Computed values

TiZr2C2 in Immm by HSE → electronic density of states near the Fermi level (within about 0.2 eV) 0.392 states/eV per atom, arithmetic mean of the Voigt and Reuss shear moduli 112.0 GPa, modulus of elasticity (Hill average) 277.7 GPa, Poisson's ratio ν<sub>H</sub> in the Hill approximation 0.239, polycrystalline P-wave velocity 7.420 km s⁻¹, polycrystalline shear wave velocity 4.345 km s⁻¹
Ta2HfSiC4 in P3m1, on the lattice of Ta2TiSiC4 by GGA-PBEsol → electronic density of states near the Fermi level (within about 0.2 eV) 0.420 states/eV per atom, arithmetic mean of the Voigt and Reuss shear moduli 43.71 GPa, modulus of elasticity (Hill average) 123.3 GPa, c<sub>11</sub> 335.4 GPa, c<sub>12</sub> 180.3 GPa, c<sub>13</sub> 218.1 GPa
Mg6MnAs2 in P-62m, -1.5% uniaxial strain along [0001] by GGA-PBEsol → electronic density of states near the Fermi level (within about 0.2 eV) 0.606 states/eV per atom, electron spin polarization in an energy window around E<sub>F</sub> -51.85 %, maximum spin magnetic moment on a single atom 3.397 Bohr magnetons, orbital moment of the most magnetic element 0.033 Bohr magnetons, E<sub>strained</sub> − E<sub>unstrained</sub> 0.773 meV per atom, uniaxial normal stress (compression negative) -0.770 GPa
Sc<sub>2</sub>PtCu<sub>2</sub> in I4/mmm by r2SCAN+SOC → electronic density of states near the Fermi level (within about 0.2 eV) 0.358 states/eV per atom
SnGe4C in Cm by LAK → electronic density of states near the Fermi level (within about 0.2 eV) 0.083 states/eV per atom
In<sub>4</sub>SbSe<sub>3</sub> in I4/mmm, +0.5% biaxial strain in the (001) plane by LDA → electronic density of states near the Fermi level (within about 0.2 eV) 0.368 states/eV per atom
MnPd<sub>5</sub>Sb in P4/mmm by GGA-PBEsol → electronic density of states near the Fermi level (within about 0.2 eV) 0.315 states/eV per atom, electron spin polarization in an energy window around E<sub>F</sub> 48.20 %, maximum spin magnetic moment on a single atom 3.897 Bohr magnetons, MAE (positive for easy axis) 0.000 meV per atom, K<sub>MCA</sub> (> 0 for an easy axis) 0.004 MJ/m³, orbital moment of the most magnetic element 0.014 Bohr magnetons
Ti<sub>3</sub>S<sub>5</sub>Se in R3 by optB88-vdW → electronic density of states near the Fermi level (within about 0.2 eV) 0.148 states/eV per atom
BaAu<sub>2</sub>BiSb in P2<sub>1</sub>/m by r²SCAN (remark: doubtful) → electronic density of states near the Fermi level (within about 0.2 eV) 0.342 states/eV per atom
CoPtNi<sub>2</sub>Al<sub>4</sub> in I4mm by LDA → electronic density of states near the Fermi level (within about 0.2 eV) 0.601 states/eV per atom
Ta<sub>3</sub>Rh<sub>5</sub> in Cmmm, -1.2% biaxial strain in the (010) plane by r²SCAN → electronic density of states near the Fermi level (within about 0.2 eV) 0.702 states/eV per atom, E<sub>strained</sub> − E<sub>unstrained</sub> 5.565 meV per atom, mean biaxial stress (tension positive) -4.848 GPa
ZrNb<sub>3</sub>Si<sub>2</sub> in Fmm2 by GGA-PBEsol → electronic density of states near the Fermi level (within about 0.2 eV) 0.666 states/eV per atom